DFT results

With r²SCAN on r²SCAN+rVV10 geometries, we obtain for a surface Mo atom (bonded to 10 Mo, and to O of the adsorbate; 0.1 Å above the adsorbate-free surface's top heavy atom) beside intact adsorbed NO on bare Mo(110) (coverage 0.89 per nm²) a ground-state Bader charge of Mo of 0.22 e and a Bader charge of Mo with the core hole (hole charge included) of -0.20 e.
Calculations on the reaction Al(CH3)* + H* → Al* + CH4* on Al-terminated θ-CuAl2(001) with optB88-vdW//rev-vdW-DF2 (remark: the same calculation in rev-vdW-DF2 missed its lab check; a lower minimum lies just before the saddle) yield an activation energy relative to the separately adsorbed reactants of 1.45 eV.
Calculations on wurtzite-type ZnO containing In at 12.5% of cation sites and charge-balancing cation vacancies at 6.25% of cation sites (stress-free, one quasi-random Zn39In6O48 cell, single domain) with PBEsol (remark: not checked against measurements; the gap is narrow, which makes responses unsure) yield a piezoelectric stress coefficient e$_{33}$ of 1.37 C/m², a piezoelectric stress coefficient e$_{31}$ of -0.43 C/m², a piezoelectric stress coefficient e$_{15}$ of -0.38 C/m² and an e31,f of -1.19 C/m².
Calculations on gaseous V(O)H2⁻ (triplet, anion of: dihydridooxovanadium) with ωB97X-D3(BJ) yield a zero-point energy of 0.330 eV.